r2SCAN meta-GGA gives SnPtS₃Se (space group Ima2, #46) a volume of 23.1 Å3/atom.
DFT (PBE) gives Ta2TiMoO8 (space group Imm2) (remark: doubtful) a maximum atom-resolved spin moment of 1.912 Bohr magnetons.
SevenNet-0 (machine-learned potential) predicts that K3CuCr2O8 (space group P-3m1) (remark: without LO-TO splitting) has a highest-frequency Γ mode without LO–TO splitting of 960 cm⁻¹.
DFT (PBEsol) predicts that MgCdSnGeO6 (space group R3) has a volume of 11.2 Å3/atom.